We ran r²SCAN+SOC on Ag3BiS4 in I-42m (remark: doubtful: it includes the strain energy of another functional's geometry) and found that its ΔEf is -0.07 eV atom⁻¹.
We ran r²SCAN on 1T-PtSe2 in P-3m1 and found that its average DOS within approximately ±0.4 eV of the Fermi level is 0.184 states/eV per atom.
We ran HSE06 on RbBr2 in I4/mmm (remark: without LO-TO splitting) and found that its highest-frequency Γ mode without LO–TO splitting is 254 cm-1.
When Ta5Mo in P-3m1 is calculated with GGA-PBEsol, the ρ0λ within the basal plane is 6.216 10⁻¹⁶ Ω m², the ρ0λ along c is 6.681 10⁻¹⁶ Ω m², the Poisson's ratio (Voigt–Reuss–Hill average) is 0.354, the longitudinal acoustic velocity (polycrystalline average) is 4.395 km/s, the polycrystalline transverse sound velocity is 2.090 km/s and the Debye characteristic temperature from elastic data is 271.1 K.
When TaFePtPd in I-4m2 (biaxial ε∥ = +2%, (001) plane) is calculated with MS1, the cell volume per atom is 14.7 Å3/atom.
When Al2SSe2 in Cm (with the lattice vectors of Ga2SSe2) is calculated with DD-RSH-CAM, the computed minimum direct band gap is 2.791 eV.
When SnBi4Se7 in P-3m1 is calculated with r²SCAN+rVV10, the cell volume per atom is 28.6 Å3/atom.
When MgTeO4 in I-4 (with the lattice vectors of MgSeO4) is calculated with HISS (remark: without LO-TO splitting), the highest-frequency Γ mode without LO–TO splitting is 927 cm-1.